First-principles data

Crystal & Symmetry & Case & Method & Result \\
\hline
SmRhO3 & P21/m & - & r2SCAN+rVV10 & ρ$_{calc}$ 8.60 g/cm3 \\
quadruple perovskite YCu3Fe4O12 & Im-3 & element: O & r2SCAN+U & E$_{f}$(V_O) at the surface -0.06 eV \\
Cs2Ba2Te3 & R-3m & - & r2SCAN+rVV10 & bulk modulus 20 GPa \\
Hf$_{6}$AgHg & Pm$\bar{3}$, no. 200 & (312) slab & r2SCAN+rVV10 & surface energy γ 2.26 J/m^2 \\